Simulation summary

## amorphous SiO2 bearing 4.1 silicon-bound CH3 groups per square nanometer, C atom (in C12H28HfO4; bonded to H, O and 2 C; one of 4 alike) of reacted Hf(OiPr)4 (split into C9H21HfO3 (on O) and C3H7O (on Si)), coverage 0.34 per nm²
r2SCAN ΔSCF on r2SCAN+rVV10 geometries results
remark: its lab check passed, but had no case like this; one small patch, and a learned potential made the glass; other products may be lower
C 1s core-level binding energy (CLBE, from the surface's pre-adsorption vacuum level, aligned to one measured peak): 291.38 eV

## bare m-HfO2(-111) surface, C atom (bonded to 2 O and C, and to O of the surface) of intact adsorbed CF3COOH, coverage 0.76 per nm²
HSE06 ΔSCF on r2SCAN+rVV10 geometries results
remark: its lab check passed, but had no case like this; at best metastable, as a reacted form is lower; a bond of the surface opens
C 1s core-level binding energy (CLBE, from the surface's pre-adsorption vacuum level, aligned to one measured peak): 295.03 eV

## clean rutile TiO2(110), C atom (in C2H3O2; bonded to 3 H and C) of reacted acetic acid (split into C2H3O2 (on Ti) and H (on O)), coverage 0.87 per nm²
PBEsol ΔSCF on r2SCAN+rVV10 geometries results
remark: other products may be lower
C 1s core-level binding energy (CLBE, from the surface's pre-adsorption vacuum level, aligned to one measured peak): 291.15 eV

## Ru(0001)-(2×2) with 0.25 ML of O in hcp sites, C atom (bonded to 2 H, O and C; one of 3 alike) of intact adsorbed (3-aminopropyl)triethoxysilane, coverage 0.57 per nm²
PBEsol ΔSCF on r2SCAN+rVV10 geometries results
remark: its lab check passed, but had no case like this; the hole is probably overscreened in this small cell
C 1s BE (vs. EF, one-point calibration to experiment): 287.13 eV

## clean p(2×2)-reconstructed Si0.5Ge0.5(100) surface with asymmetric dimers, C atom (bonded to 3 H and Si; one of 3 alike) of intact adsorbed SiHMe3, coverage 0.82 per nm²
HSE06 ΔSCF on r2SCAN+rVV10 geometries results
remark: its lab check passed, but had no case like this; one random arrangement of the alloy
C 1s core-level binding energy (CLBE, from the surface's pre-adsorption vacuum level, aligned to one measured peak): 289.46 eV

## pristine β-Si3N4(0001), C atom (in C2H5; bonded to 3 H and C) of reacted C2H6 (split into C2H5 (on Si) and H (on N)), coverage 0.67 per nm²
HSE06 ΔSCF on r2SCAN+rVV10 geometries results
remark: its lab check passed, but had no case like this; the surface is metastable, as it has a lower form; other products may be lower
C 1s core-level binding energy (CLBE, from the surface's pre-adsorption vacuum level, aligned to one measured peak): 289.91 eV

## (-111)-oriented monoclinic ZrO2 after surface hydroxylation (4.5 × 10¹⁴ OH/cm² in bridging sites), C atom (bonded to 3 H and C) of intact adsorbed RuCpEt(CO)2, coverage 0.75 per nm²
HSE06 ΔSCF on r2SCAN+rVV10 geometries results
remark: its lab check passed, but had no case like this
C 1s core-level binding energy (CLBE, from the surface's pre-adsorption vacuum level, aligned to one measured peak): 289.82 eV

## hydroxylated α-Al2O3(0001), with 15.3 bridging OH per nm², C atom (in C2H5Al; bonded to 2 H and Al) of the adsorbed product of the step O-AlMe2* + O → O-AlMe(CH2)* + OH (earlier: AlMe3 monomer binds at O-H and loses Me as CH4), coverage 0.73 per nm²
PBEsol ΔSCF on r2SCAN+rVV10 geometries results
remark: its lab check passed, but had no case like this; the product may have lower forms; less sure, as electrons probably drifted into a level that the hole pulls down; about the mean of a spin-split line
C 1s core-level binding energy (CLBE, from the surface's pre-adsorption vacuum level, aligned to one measured peak): 287.88 eV